intermediate of the gas-phase ligand exchange Ni(acac)2 + SiCl4 → Ni(acac)Cl + SiCl3OC(CH3)(CHC(CH3)(O)), triplet, with both the old and the new bonds; acac: acetylacetonate by PBE0-D3(BJ)//ωB97X-D3(BJ) (remark: not checked against measurements; a ground state's spin is unsure) -> H_rel (298 K, separated reactants as zero) -27.6 kJ/mol
(CH3)3CNH2(ad) on a Mo(110) slab preloaded with 2.3 acac ligands per nm², 1.75 nm² cell, acac: acetylacetonate by rev-vdW-DF2 (remark: the layer has a lower arrangement that the search missed) -> minimum bond length from adsorbed-species nitrogen to surface molybdenum 2.31 Å, maximum C-C bond length within the adsorbate 1.54 Å, intra-adsorbate C–N bond length 1.51 Å
CH3CH2OH* → CH2CH2OH* + H* on Ru(0001) already carrying 9.8 × 10¹⁴ O adatoms/cm², periodic surface cell of 1.02 square nanometres by r2SCAN+rVV10//rev-vdW-DF2 (remark: the same calculation in rev-vdW-DF2 missed its lab check on clean surfaces' barriers) -> ETS − EIS, with the adsorbed reactant as initial state 0.96 eV, Ea,rev (from separately adsorbed products) 0.38 eV, TS energy shift, covered minus clean surface, gas-referenced -0.01 eV
amorphous Ga-Zn oxide (Ga:Zn = 2:1), Zn atom (with a share of the trapped electrons; neighbours O at 1.99 and 2.04 Å; nearest metal Zn at 2.38 Å; 2.75 Å from the defect) at interstitial H (charge -1; as a hydroxyl; nearest metals Ga at 2.4 Å, Zn at 2.6 Å, Zn at 2.7 Å, Zn at 3.1 Å and Ga at 3.2 Å) by HSE06 on r2SCAN geometries (remark: such values missed their lab check; a learned potential made the glass; metals trap two of the electrons) -> ⁶⁷Zn quadrupolar coupling constant C_Q 38.2 MHz, quadrupole asymmetry parameter η 0.41
Cr monomer on Cu(100) by r2SCAN+rVV10 (remark: this method missed its lab check on metal adatoms) -> adatom binding energy relative to the free atom (negative = bound) -2.451 eV
outward diffusion of S at the Pd(111) surface, 1.7 S atoms/nm², from its most stable site up to 2.15 Å deep to that on the surface by rev-vdW-DF2 (remark: not checked against measurements; a host atom moved far off its site) -> overall activation energy (no ZPE) 0.41 eV, zero-point energy (ZPE) contribution to the activation barrier -0.02 eV, attempt frequency at 300 °C 5.8e+12 s⁻¹
W2C in P-31m, interstitial Au by DFT-r2SCAN (remark: not checked against measurements) -> dissolution energy of Au, referenced to bulk Au 6.03 eV
ligand exchange Ta(N(CH3)2)5 + SiH2Cl2 → Ta(N(CH3)2)4Cl + SiH2ClN(CH3)2 in the gas phase by r2SCAN-D4//ωB97X-D3(BJ) (remark: not checked against measurements) -> TS enthalpy at 298 K relative to separated reactants (singlet pathway, step 2 of 2) -11.9 kJ/mol
α-cristobalite SiO2 (101) with silanol number αOH = 4.9 nm⁻² (single silanols), surface O atom (bonded to H and Si, and to Zr of the adsorbate; level with the adsorbate-free surface's top heavy atom) beside intact adsorbed Zr(OiPr)4, 0.61 nm⁻² coverage by HSE06 ΔSCF on r2SCAN+rVV10 geometries (remark: its lab check passed, but had no case like this; at best metastable, as a reacted form is lower) -> O 1s binding energy (referenced to the vacuum level of the adsorbate-free surface, calibrated to one measured line) 538.78 eV, binding energy offset of the oxygen 1s photoemission peak from the substrate's own peak 0.83 eV
molybdenum carbide Mo2C in Pbcn, No. 60, boron trapped by the molybdenum vacancy, 1 C and 4 Mo around B, counting Mo vacancy formation relative to pure Mo, B chemical potential set by its α-rhombohedral phase by r2SCAN+rVV10 on rescaled r2SCAN geometries (remark: not checked against measurements) -> solution energy E_sol excluding zero-point energy 2.46 eV
amorphous 1:4:1 indium-gallium-zinc oxide, In atom (bonded to 5 O; 3.41 Å from the defect) at interstitial H (charge +1; as a hydroxyl; nearest metals Ga at 2.4 Å, In at 2.7 Å, Ga at 3.0 Å, Zn at 3.1 Å and Ga at 3.4 Å) by HSE06 on r2SCAN geometries (remark: such values missed their lab check, which had only other elements; a learned potential made the glass) -> ¹¹⁵In quadrupolar coupling constant C_Q 139 MHz
Nb monomer on Fe(100) by transition-state theory on RPBE (remark: the same calculation in r2SCAN+rVV10 missed its lab check on barriers; functionals disagree on its spin; the prefactor is assumed, and may be tenfold off) -> adatom-surface atom exchange rate per path at 25 °C 1.2 s⁻¹, adatom-surface atom exchange rate per path at 100 °C 340 s⁻¹, adatom-surface atom exchange rate per path at 250 °C 200000 s⁻¹, adatom-surface atom exchange rate per path at 400 °C 7e+06 s⁻¹
diamond cubic Si, S-Al pair (S_Si–Al_Si), N↑ − N↓ equivalent to 0 μB at q = +1 and 1 μB at q = 0 by HISS (remark: such values missed their lab check) -> luminescence band width at 0 K for capture of a hole by the defect with charge 0 0.17 eV
amorphous In-Zn-O with In:Zn = 1:2, In atom (bonded to 5 O; 3.79 Å from the defect) at an O vacancy holding one H (charge -1; as H on metal; the missing O was bonded to 2 In and 2 Zn; nearest metals Zn at 1.9 Å, In at 2.1 Å, Zn at 2.4 Å, In at 2.5 Å and Zn at 2.9 Å) by DFT-r2SCAN (remark: not checked against measurements; a learned potential made the glass; it may ionize in a larger cell; metals trap two of the electrons, and in HSE06 such forms are almost never as stable as charge +1; includes a lasting rearrangement of the glass; without the cell's charged background, about 0.2 eV higher per unit of positive charge; with the core hole its sign may differ) -> initial-state ΔBE(In 1s) vs. the In mean in the defect-free film -0.11 eV, initial-state In 1s core-level binding energy shift relative to the same atom in the defect-free structure -0.17 eV
CHCHN surface species on a Ni2Al3(10-11) slab with aluminum termination by rev-vdW-DF2 -> net Bader charge of the adsorbate -2.40 e, ΔΦ upon adsorption (1 adsorbate per 1.21 nm²) -0.08 eV, maximum harmonic vibrational wavenumber of the adsorbate 2994 cm-1
OH-terminated m-ZrO2(001) (7.5 bridging OH nm⁻²), C atom (in C9H17N2Zr; bonded to 3 H and N; C-N 1.45 Å; one of 2 alike) of the adsorbed product of the step O-H* + ZrCp(NMe2)3 → O-Zr(C5H5)(NMe2)2* + HNMe2, 0.93 nm⁻² coverage by r2SCAN on r2SCAN+rVV10 geometries (remark: the product may have lower forms) -> ground-state partial charge on C from Bader analysis 0.37 e, atoms-in-molecules (AIM) charge on C with the core vacancy present and its charge counted -0.79 e, Bader electrons gained by the adsorbate upon core-hole creation (overestimates the charge transfer) 0.13